First-principles data

HISS gives an O vacancy near the interface of orthorhombic HfO2(100) on amorphous Al2O3 (5.1 Å into the amorphous Al2O3 from interface 2, at a site bonded to 3 Al) (remark: one site in one model; a metastable level in HSE06; a lower structure may be missing; the same calculation in HSE06 missed its lab check) a defect charge transition energy (+2/+1) above the valence band edge of orthorhombic HfO2 of 4.10 eV.
hybrid DFT (HSE06) gives an O vacancy in the interfacial region of orthorhombic HfO2(100) on amorphous SiO2 (3.0 Å from interface 1 in a-SiO2, coordinated by 2 Si) (remark: one site in one model; a metastable level; this method missed its lab check) a defect charge transition energy (+2/+1) above the valence band edge of orthorhombic HfO2 of 2.74 eV, a thermodynamic (+2/+1) charge-state transition level below the CB minimum of orthorhombic-phase HfO2 of 3.29 eV, a defect level (+2/+1) above E_V of a-SiO2 of 3.25 eV, a (+2/+1) charge transition level below the CBM of amorphous SiO2 of 4.22 eV, a defect charge transition energy (+1/0) above the valence band edge of orthorhombic HfO2 of 1.84 eV and a thermodynamic (+1/0) charge-state transition level below the CB minimum of orthorhombic-phase HfO2 of 4.20 eV.